MgZrN2 [I41/amd] by DFT (r2SCAN) => √⟨u_c²⟩ of Mg at 298 K 0.091 Å, r.m.s. amplitude of thermal vibration of Mg transverse to the c-axis at T = 298 K 0.066 Å, √⟨u_c²⟩ of Zr at 298 K 0.056 Å, r.m.s. amplitude of thermal vibration of Zr transverse to the c-axis at T = 298 K 0.059 Å, √⟨u_c²⟩ of N at 298 K 0.065 Å, r.m.s. amplitude of thermal vibration of N transverse to the c-axis at T = 298 K 0.062 Å
MnZr₄P₆O₂₄ [No. 148] by r2SCAN+U => √⟨u_c²⟩ of Mn at 298 K 0.076 Å, r.m.s. amplitude of thermal vibration of Mn transverse to the c-axis at T = 298 K 0.127 Å, √⟨u_c²⟩ of Zr at 298 K 0.068 Å, r.m.s. amplitude of thermal vibration of Zr transverse to the c-axis at T = 298 K 0.070 Å, √⟨u_c²⟩ of P at 298 K 0.082 Å, r.m.s. amplitude of thermal vibration of P transverse to the c-axis at T = 298 K 0.071 Å
NbCoLaCaO₆ [No. 7] by r2SCAN+U => root-mean-square displacement of calcium atoms along a at 298 K 0.086 Å, rms displacement u_rms of Ca along [010] at T = 298 K 0.084 Å, √⟨u_c²⟩ of Ca at 298 K 0.092 Å, root-mean-square displacement of lanthanum atoms along a at 298 K 0.079 Å, rms displacement u_rms of La along [010] at T = 298 K 0.078 Å, √⟨u_c²⟩ of La at 298 K 0.076 Å
scheelite-type thorium orthogermanate by DFT (r2SCAN) => √⟨u_c²⟩ of Th at 298 K 0.058 Å, r.m.s. amplitude of thermal vibration of Th transverse to the c-axis at T = 298 K 0.062 Å, √⟨u_c²⟩ of Ge at 298 K 0.066 Å, r.m.s. amplitude of thermal vibration of Ge transverse to the c-axis at T = 298 K 0.056 Å, √⟨u_c²⟩ of O at 298 K 0.082 Å, r.m.s. amplitude of thermal vibration of O transverse to the c-axis at T = 298 K 0.080 Å
Pb₃I₂O₆Cl₄ [No. 15] by DFT (r2SCAN) => root-mean-square displacement of lead atoms along a at 298 K 0.140 Å, rms displacement u_rms of Pb along [010] at T = 298 K 0.137 Å, √⟨u_c²⟩ of Pb at 298 K 0.162 Å, root-mean-square displacement of iodine atoms along a at 298 K 0.108 Å, rms displacement u_rms of I along [010] at T = 298 K 0.108 Å, √⟨u_c²⟩ of I at 298 K 0.110 Å
Y3AlTiS7 [P63] by DFT (r2SCAN) => √⟨u_c²⟩ of S at 298 K 0.086 Å, r.m.s. amplitude of thermal vibration of S transverse to the c-axis at T = 298 K 0.091 Å
TmAsS [No. 62] by DFT (r2SCAN) => root-mean-square displacement of thulium atoms along a at 298 K 0.077 Å, rms displacement u_rms of Tm along [010] at T = 298 K 0.071 Å, √⟨u_c²⟩ of Tm at 298 K 0.072 Å, root-mean-square displacement of arsenic atoms along a at 298 K 0.080 Å, rms displacement u_rms of As along [010] at T = 298 K 0.075 Å, √⟨u_c²⟩ of As at 298 K 0.074 Å
perovskite VYO₃ [No. 62] by r2SCAN+U => root-mean-square displacement of oxygen atoms along a at 298 K 0.071 Å, rms displacement u_rms of O along [010] at T = 298 K 0.074 Å, √⟨u_c²⟩ of O at 298 K 0.072 Å
ZrSr₂O₄ [No. 55] by DFT (r2SCAN) => root-mean-square displacement of strontium atoms along a at 298 K 0.071 Å, rms displacement u_rms of Sr along [010] at T = 298 K 0.086 Å, √⟨u_c²⟩ of Sr at 298 K 0.068 Å, root-mean-square displacement of zirconium atoms along a at 298 K 0.073 Å, rms displacement u_rms of Zr along [010] at T = 298 K 0.062 Å, √⟨u_c²⟩ of Zr at 298 K 0.066 Å
CaLa₂B₁₀O₁₉ (lanthanum calcium borate) [No. 5] by DFT (r2SCAN) => root-mean-square displacement of boron atoms along a at 298 K 0.069 Å, rms displacement u_rms of B along [010] at T = 298 K 0.071 Å, √⟨u_c²⟩ of B at 298 K 0.074 Å, root-mean-square displacement of oxygen atoms along a at 298 K 0.077 Å, rms displacement u_rms of O along [010] at T = 298 K 0.085 Å, √⟨u_c²⟩ of O at 298 K 0.084 Å
Hg₂BaO₂Cl₂ [No. 127] by DFT (r2SCAN) => √⟨u_c²⟩ of Ba at 298 K 0.096 Å, r.m.s. amplitude of thermal vibration of Ba transverse to the c-axis at T = 298 K 0.131 Å, √⟨u_c²⟩ of Hg at 298 K 0.134 Å, r.m.s. amplitude of thermal vibration of Hg transverse to the c-axis at T = 298 K 0.114 Å, √⟨u_c²⟩ of O at 298 K 0.139 Å, r.m.s. amplitude of thermal vibration of O transverse to the c-axis at T = 298 K 0.112 Å
BiGdO₄ [No. 15] by DFT (r2SCAN) => root-mean-square displacement of oxygen atoms along a at 298 K 0.085 Å, rms displacement u_rms of O along [010] at T = 298 K 0.082 Å, √⟨u_c²⟩ of O at 298 K 0.088 Å
YPtAs [P63/mmc] by DFT (r2SCAN) => √⟨u_c²⟩ of Y at 298 K 0.080 Å, r.m.s. amplitude of thermal vibration of Y transverse to the c-axis at T = 298 K 0.091 Å, √⟨u_c²⟩ of Pt at 298 K 0.112 Å, r.m.s. amplitude of thermal vibration of Pt transverse to the c-axis at T = 298 K 0.079 Å, √⟨u_c²⟩ of As at 298 K 0.098 Å, r.m.s. amplitude of thermal vibration of As transverse to the c-axis at T = 298 K 0.074 Å
Pd₂MgCa₂ [No. 71] by DFT (r2SCAN) => root-mean-square displacement of palladium atoms along a at 298 K 0.100 Å, rms displacement u_rms of Pd along [010] at T = 298 K 0.108 Å, √⟨u_c²⟩ of Pd at 298 K 0.116 Å
PdSr₃NaO₆ [No. 167] by DFT (r2SCAN) => √⟨u_c²⟩ of Na at 298 K 0.080 Å, r.m.s. amplitude of thermal vibration of Na transverse to the c-axis at T = 298 K 0.102 Å, √⟨u_c²⟩ of Sr at 298 K 0.079 Å, r.m.s. amplitude of thermal vibration of Sr transverse to the c-axis at T = 298 K 0.078 Å, √⟨u_c²⟩ of Pd at 298 K 0.058 Å, r.m.s. amplitude of thermal vibration of Pd transverse to the c-axis at T = 298 K 0.060 Å
Gd₆Cs₂N₂Te₇ [No. 12] by r2SCAN+rVV10 => root-mean-square displacement of cesium atoms along a at 298 K 0.171 Å, rms displacement u_rms of Cs along [010] at T = 298 K 0.151 Å, √⟨u_c²⟩ of Cs at 298 K 0.159 Å, root-mean-square displacement of gadolinium atoms along a at 298 K 0.099 Å, rms displacement u_rms of Gd along [010] at T = 298 K 0.096 Å, √⟨u_c²⟩ of Gd at 298 K 0.094 Å
AuYO₃ [No. 11] by DFT (r2SCAN) => root-mean-square displacement of yttrium atoms along a at 298 K 0.066 Å, rms displacement u_rms of Y along [010] at T = 298 K 0.061 Å, √⟨u_c²⟩ of Y at 298 K 0.074 Å, root-mean-square displacement of gold atoms along a at 298 K 0.070 Å, rms displacement u_rms of Au along [010] at T = 298 K 0.057 Å, √⟨u_c²⟩ of Au at 298 K 0.061 Å
CsUO3Cl [P21/m] by DFT (r2SCAN) => root-mean-square displacement of oxygen atoms along a at 298 K 0.143 Å, rms displacement u_rms of O along [010] at T = 298 K 0.124 Å, √⟨u_c²⟩ of O at 298 K 0.158 Å, root-mean-square displacement of chlorine atoms along a at 298 K 0.172 Å, rms displacement u_rms of Cl along [010] at T = 298 K 0.136 Å, √⟨u_c²⟩ of Cl at 298 K 0.135 Å
CaGeSeO₆ [No. 149] by DFT (r2SCAN) => √⟨u_c²⟩ of Ca at 298 K 0.071 Å, r.m.s. amplitude of thermal vibration of Ca transverse to the c-axis at T = 298 K 0.084 Å, √⟨u_c²⟩ of Ge at 298 K 0.075 Å, r.m.s. amplitude of thermal vibration of Ge transverse to the c-axis at T = 298 K 0.057 Å, √⟨u_c²⟩ of Se at 298 K 0.068 Å, r.m.s. amplitude of thermal vibration of Se transverse to the c-axis at T = 298 K 0.055 Å
tetragonal TlInTe2 [I4/mcm] by r2SCAN+rVV10 => √⟨u_c²⟩ of Tl at 298 K 0.199 Å, r.m.s. amplitude of thermal vibration of Tl transverse to the c-axis at T = 298 K 0.204 Å, √⟨u_c²⟩ of In at 298 K 0.108 Å, r.m.s. amplitude of thermal vibration of In transverse to the c-axis at T = 298 K 0.149 Å, √⟨u_c²⟩ of Te at 298 K 0.129 Å, r.m.s. amplitude of thermal vibration of Te transverse to the c-axis at T = 298 K 0.132 Å
LaNiO2 [P4/mmm] by r2SCAN+U => √⟨u_c²⟩ of La at 298 K 0.066 Å, r.m.s. amplitude of thermal vibration of La transverse to the c-axis at T = 298 K 0.081 Å, √⟨u_c²⟩ of Ni at 298 K 0.101 Å, r.m.s. amplitude of thermal vibration of Ni transverse to the c-axis at T = 298 K 0.062 Å, √⟨u_c²⟩ of O at 298 K 0.101 Å, r.m.s. amplitude of thermal vibration of O transverse to the c-axis at T = 298 K 0.080 Å
Na₄P₃ [No. 63] by DFT (r2SCAN) => root-mean-square displacement of sodium atoms along a at 298 K 0.139 Å, rms displacement u_rms of Na along [010] at T = 298 K 0.162 Å, √⟨u_c²⟩ of Na at 298 K 0.162 Å, root-mean-square displacement of phosphorus atoms along a at 298 K 0.117 Å, rms displacement u_rms of P along [010] at T = 298 K 0.121 Å, √⟨u_c²⟩ of P at 298 K 0.110 Å
CoPrSi [No. 129] by r2SCAN+rVV10 => √⟨u_c²⟩ of Pr at 298 K 0.081 Å, r.m.s. amplitude of thermal vibration of Pr transverse to the c-axis at T = 298 K 0.074 Å, √⟨u_c²⟩ of Co at 298 K 0.088 Å, r.m.s. amplitude of thermal vibration of Co transverse to the c-axis at T = 298 K 0.068 Å, √⟨u_c²⟩ of Si at 298 K 0.093 Å, r.m.s. amplitude of thermal vibration of Si transverse to the c-axis at T = 298 K 0.071 Å
MnBa₂S₃ [No. 62] by r2SCAN+rVV10 => root-mean-square displacement of sulfur atoms along a at 298 K 0.102 Å, rms displacement u_rms of S along [010] at T = 298 K 0.098 Å, √⟨u_c²⟩ of S at 298 K 0.100 Å
β-Sr2SiO4 [P21/c] by DFT (r2SCAN) => root-mean-square displacement of strontium atoms along a at 298 K 0.092 Å, rms displacement u_rms of Sr along [010] at T = 298 K 0.074 Å, √⟨u_c²⟩ of Sr at 298 K 0.089 Å, root-mean-square displacement of silicon atoms along a at 298 K 0.070 Å, rms displacement u_rms of Si along [010] at T = 298 K 0.065 Å, √⟨u_c²⟩ of Si at 298 K 0.070 Å
MoCaSbO₆ [No. 15] by r2SCAN+U => root-mean-square displacement of antimony atoms along a at 298 K 0.068 Å, rms displacement u_rms of Sb along [010] at T = 298 K 0.076 Å, √⟨u_c²⟩ of Sb at 298 K 0.085 Å, root-mean-square displacement of oxygen atoms along a at 298 K 0.091 Å, rms displacement u_rms of O along [010] at T = 298 K 0.095 Å, √⟨u_c²⟩ of O at 298 K 0.093 Å
NiDyB₄ [No. 139] by DFT (r2SCAN) => √⟨u_c²⟩ of Dy at 298 K 0.061 Å, r.m.s. amplitude of thermal vibration of Dy transverse to the c-axis at T = 298 K 0.061 Å, √⟨u_c²⟩ of Ni at 298 K 0.065 Å, r.m.s. amplitude of thermal vibration of Ni transverse to the c-axis at T = 298 K 0.053 Å, √⟨u_c²⟩ of B at 298 K 0.060 Å, r.m.s. amplitude of thermal vibration of B transverse to the c-axis at T = 298 K 0.065 Å
FeNiS₄ [No. 14] by DFT (r2SCAN) => root-mean-square displacement of nickel atoms along a at 298 K 0.071 Å, rms displacement u_rms of Ni along [010] at T = 298 K 0.068 Å, √⟨u_c²⟩ of Ni at 298 K 0.068 Å, root-mean-square displacement of iron atoms along a at 298 K 0.056 Å, rms displacement u_rms of Fe along [010] at T = 298 K 0.055 Å, √⟨u_c²⟩ of Fe at 298 K 0.055 Å
Lu3CuO6 [P-1] by DFT (r2SCAN) => root-mean-square displacement of lutetium atoms along a at 298 K 0.060 Å, rms displacement u_rms of Lu along [010] at T = 298 K 0.072 Å, √⟨u_c²⟩ of Lu at 298 K 0.082 Å, root-mean-square displacement of copper atoms along a at 298 K 0.067 Å, rms displacement u_rms of Cu along [010] at T = 298 K 0.058 Å, √⟨u_c²⟩ of Cu at 298 K 0.058 Å
stannite copper cadmium germanium selenide by DFT (r2SCAN) => √⟨u_c²⟩ of Se at 298 K 0.105 Å, r.m.s. amplitude of thermal vibration of Se transverse to the c-axis at T = 298 K 0.104 Å
Ba₂HI₂F [No. 115] by r2SCAN+rVV10 => √⟨u_c²⟩ of Ba at 298 K 0.125 Å, r.m.s. amplitude of thermal vibration of Ba transverse to the c-axis at T = 298 K 0.100 Å, √⟨u_c²⟩ of H at 298 K 0.174 Å, r.m.s. amplitude of thermal vibration of H transverse to the c-axis at T = 298 K 0.168 Å, √⟨u_c²⟩ of I at 298 K 0.127 Å, r.m.s. amplitude of thermal vibration of I transverse to the c-axis at T = 298 K 0.119 Å
AuCuSe₂S₂ [No. 11] by DFT (r2SCAN) => root-mean-square displacement of selenium atoms along a at 298 K 0.110 Å, rms displacement u_rms of Se along [010] at T = 298 K 0.100 Å, √⟨u_c²⟩ of Se at 298 K 0.099 Å, root-mean-square displacement of sulfur atoms along a at 298 K 0.122 Å, rms displacement u_rms of S along [010] at T = 298 K 0.095 Å, √⟨u_c²⟩ of S at 298 K 0.090 Å